DFT results

| Crystal | Symmetry | Case | Functional | Result | expt. |
|---|---|---|---|---|---|
| CoAgCu$_{2}$ | P4/mmm, tetragonal | - | PBE | volume 13 Å³ per atom | - |
| Mg2Sn2As3 | R3m | - | r2SCAN | density of states within about 0.2 eV of the Fermi level 0.254 states/eV per atom | - |
| ZnSiN$_{2}$ (zinc silicon nitride) | R3m, rhombohedral | substitutional Ga on the Si site, 1/7 substitution | HSE06 | theoretical widest gap near the Fermi level 2.023 eV; theoretical gap between filled and empty levels 0.000 eV | - |
| YCuAsP | P4/nmm | (100) surface, 5.7 Å film | PBEsol | work function 4.4 eV | - |
| B1 aluminum nitride | - | substitutional C on the N site, dopant: C, 6.25% | PBE0+D3(BJ)-ATM | theoretical widest gap near the Fermi level 5.275 eV; theoretical gap between filled and empty levels 0.000 eV; largest spin moment on one atom 0.256 μB | undoped AlN (adamantine, P63mc): band gap 6.2 eV (300 K) |
| Al$_{2}$Si$_{2}$O$_{7}$ | C2/c, monoclinic | (001) surface, d$_{slab}$ = 4.4 Å | rigid-ion Morse (force field) | surface energy 2.3 J/m² | - |
| InSb (indium antimonide) | - | thin (110)-oriented layer, approx. thickness 12 Å, P instead of the outermost Sb | PBE+D3(BJ) | electron affinity 4.2 eV | - |
| Zr$_{3}$Cu$_{4}$Si$_{2}$ | P31m, trigonal | substitutional In on the Si site, 1/6 substitution | SevenNet-0 (machine-learned potential) | substitution energy 2.0 eV | - |
| Au$_{2}$Na | Fd$\bar{3}$m, cubic | neutral Au vacancy, 24-atom supercell | r2SCAN | density of states within about 0.4 eV of the Fermi level 0.251 states/eV per atom | - |
| Y$_{2}$ScAlO$_{6}$ | P$\bar{6}$m2, hexagonal | (11$\bar{2}$0) surface, d$_{slab}$ = 3.5 Å | PET-OMat-S (machine-learned potential) | surface energy 0.9 J/m² | - |
| Al$_{6}$AsP$_{2}$Sb$_{3}$ | Cm, monoclinic | - | SevenNet-l3i5 (machine-learned potential) | volume 26 Å³ per atom | - |
| t-zirconia | - | (100) surface, d$_{slab}$ = 5.4 Å | PBEsol | theoretical smallest direct gap 2.589 eV | ZrO2 (tetragonal, P42/nmc): smallest direct gap 5.87 eV (film, nanostructure, 5 nm layers in Al2O3 nanolaminate, Al2O3 absorption subtracted, optical transmission and reflection) |